Task: estimate the r2SCAN meta-GGA result for Sc2InGaO6 (R3) (+3% strain along the [1-100] axis, no transverse cell relaxation).
Answer: computed lowest direct band-gap energy E_dir 3.714 eV

Q: What does PET-MAD-S 1.6+D3(BJ) (machine-learned potential) give for CdI2-type magnesium dibromide (-1% equibiaxial strain in (0001)) (remark: without LO-TO splitting)?
A: The maximum zone-center phonon frequency (no LO-TO splitting) is 320 cm^-1.

Task: estimate the PBE+U result for EuTl3Sb2As (P63/mmc).
Answer: formation energy -0.15 eV per atom

Q: What does DFT-LDA give for AuCu3-type YIn3 (Pm-3m)?
A: The compression modulus is 69 GPa.

Task: estimate the MACE-MPA-0 (machine-learned potential) result for Bi (P4/nmm).
Answer: energy per atom referenced to the R-3m structure 22.06 meV/atom

Task: estimate the DFT (PBE) result for Pb2BiNbO6 (Amm2) (+2% strain along the [001] axis, no transverse cell relaxation) (remark: doubtful: the k-points may have missed a band edge, or a crossing of bands).
Answer: conduction-band effective mass 0.60 m0

Task: estimate the PBE+D3(BJ) result for SnPtS4 (C2/m).
Answer: ⟨d⟩ from the S site to its 3 NNs 2.487 Å

Q: What does DFT (PBEsol) give for LaInOTe (R3m)?
A: The conduction-band effective mass is 0.37 m0.